r2SCAN meta-GGA gives a neutral Ge vacancy (site 9 of 14) in SnGe14Si (space group R3m) (48-atom cell, from the pure elements) (remark: doubtful) a formation enthalpy of 2.55 eV.
r2SCAN meta-GGA predicts that a neutral Zn-on-Br antisite defect in BBr2O3RbZn2 (space group R32, rhombohedral) (36-atom cell, from the pure elements) has a formation enthalpy of 4.72 eV.
DFT-LDA predicts that neutral B in an interstitial position in AlSiTa4 (space group P4/mcc, tetragonal) (24-atom cell, from the pure elements) (remark: doubtful: it includes the strain energy of another functional's geometry) has a formation enthalpy of 0.42 eV.
r2SCAN+SOC predicts that a neutral As-site vacancy (site 1 of 3) in As4Cu3MgSr2 (space group P-4m2, tetragonal) (40-atom cell, from the pure elements) (remark: doubtful: it includes the strain energy of another functional's geometry) has a formation enthalpy of 0.69 eV.
r2SCAN+D4 predicts that a neutral Hg-site vacancy (next to 2 Se and 2 Te) in Hg3SSeTe (space group Imm2, orthorhombic) (30-atom cell, from the pure elements) has a formation enthalpy of 1.31 eV.
HSE06 hybrid DFT gives a neutral Hf-site vacancy (site 3 of 3) in Hf5N6Ti (space group P2/m, monoclinic) (24-atom cell, from the pure elements) (remark: doubtful: it includes the strain energy of another functional's geometry) a formation enthalpy of 2.38 eV.
r2SCAN meta-GGA gives a neutral Ti-site vacancy in C2HfTi3 (space group P-3m1, trigonal) (36-atom cell, from the pure elements) a formation enthalpy of 4.47 eV.
r2SCAN+SOC gives neutral interstitial Pb in Pb7S5Se2 (space group P-1, triclinic) (28-atom cell, from the pure elements) (remark: doubtful: it includes the strain energy of another functional's geometry) a formation enthalpy of 2.27 eV.
BEEF-vdW gives a neutral Y-site vacancy in Al2N6Sc3Y (space group P-3m1, trigonal) (48-atom cell, from the pure elements) a formation enthalpy of 6.71 eV.
r2SCAN meta-GGA predicts that neutral Cu in an interstitial position in As5Ga6Sb (space group P31m, trigonal) (36-atom cell, from the pure elements) (remark: doubtful) has a formation enthalpy of 2.02 eV.
MACE-MPA-0 (machine-learned potential) predicts that a neutral H interstitial in Cu6InSi (space group Pmm2) (32-atom cell, from the pure elements) has a formation enthalpy of 0.53 eV.
r2SCAN meta-GGA gives a neutral Sc-site vacancy (site 2 of 2) in AlN6Sc4Y (space group P2/m, monoclinic) (24-atom cell, from the pure elements) a formation enthalpy of 9.24 eV.
BEEF-vdW gives a neutral Ir-on-Ni antisite defect in Ir3LaNi2 (space group P6/mmm, hexagonal) (36-atom cell, from the pure elements) (remark: doubtful: it includes the strain energy of another functional's geometry) a formation enthalpy of 0.64 eV.
DFT-LDA predicts that a neutral In-site vacancy (site 2 of 5) in GaIn7P6Sb2 (space group Cm, monoclinic) (32-atom cell, from the pure elements) (remark: doubtful: it includes the strain energy of another functional's geometry) has a formation enthalpy of 3.02 eV.
r2SCAN meta-GGA gives a neutral Sr vacancy in SrNiCu2 (space group R3m) (32-atom cell, from the pure elements) a formation enthalpy of 2.72 eV.
vdW-DF2 gives a neutral O interstitial in Sr3Al2Hf3O12 (space group R3) (40-atom cell, from the pure elements) (remark: doubtful: it includes the strain energy of another functional's geometry) a formation enthalpy of 0.25 eV.
DFT (PBEsol) predicts that a neutral H interstitial in SrAu2In (space group P63/mmc) (32-atom cell, from the pure elements) has a formation enthalpy of -0.09 eV.
TM predicts that neutral interstitial Pd in Ni3PdSe6 (space group R3, rhombohedral) (30-atom cell, from the pure elements) (remark: doubtful: it includes the strain energy of another functional's geometry) has a formation enthalpy of -0.10 eV.
DFT (PBEsol) predicts that a neutral Sr-site vacancy in BaS3Sr2 (space group P-3m1, trigonal) (24-atom cell, from the pure elements) has a formation enthalpy of 7.63 eV.
r2SCAN meta-GGA predicts that a neutral Ag-on-Zr antisite defect in AgMgPdZr (space group F-43m, cubic) (32-atom cell, from the pure elements) has a formation enthalpy of 0.86 eV.
PET-MAD-S 1.6 (machine-learned potential) gives a neutral Ta-on-Al antisite defect in AlTa2W (space group P4/mmm, tetragonal) (32-atom cell, from the pure elements) a formation enthalpy of 0.21 eV.
r2SCAN meta-GGA predicts that neutral Li in an interstitial position in CdS3SeZn3 (space group Amm2, orthorhombic) (32-atom cell, from the pure elements) has a formation enthalpy of 0.57 eV.
r2SCAN meta-GGA gives a neutral Pb vacancy (next to 1 S and 3 Te) in Pb3Cd5S6Te2 (space group Cm) (32-atom cell, from the pure elements) a formation enthalpy of 1.40 eV.
PET-OMAD-S (machine-learned potential) gives a neutral Ga vacancy in Sc2PdGa3 (space group P63/mmc) (36-atom cell, from the pure elements) a formation enthalpy of 1.64 eV.